CHNH2 on the Al/Co-terminated (110) surface of CoAl by rev-vdW-DF2 (remark: some starts fell apart, so it may be short-lived) -> shortest bond from adsorbate C to surface Co 1.90 Å, shortest bond from adsorbate C to surface Al 2.23 Å, shortest bond from adsorbate N to surface Co 2.00 Å, C-H bond length within the adsorbate 1.12 Å, C-N bond length within the adsorbate 1.44 Å, longest N-H bond length within the adsorbate 1.03 Å
acetone adsorbed on bare Co(0001), associative (non-dissociative) adsorption at 1.19 nm⁻² by vdW-DF2 -> shortest bond from adsorbate C to surface Co 2.10 Å
adsorbed CO2 on clean CoSi2(111) with a Si–Co–Si triple layer as the outermost layer, associative (non-dissociative) adsorption at 0.91 nm⁻² by rev-vdW-DF2 -> shortest bond from adsorbate C to surface Co 1.86 Å
SiCl2CH2CHCH2 on the Co/Si-terminated (100) surface of CoSi by rev-vdW-DF2 -> shortest bond from adsorbate C to surface Co 2.02 Å, shortest bond from adsorbate Si to surface Co 2.23 Å, longest C-C bond length within the adsorbate 1.52 Å, C-Si bond length within the adsorbate 1.91 Å, longest Si-Cl bond length within the adsorbate 2.12 Å